Simulation summary

According to r²SCAN, SrRuTeO6 (space group P312) (at 10 GPa) has a volume per atom of 12.9 Å³ per atom.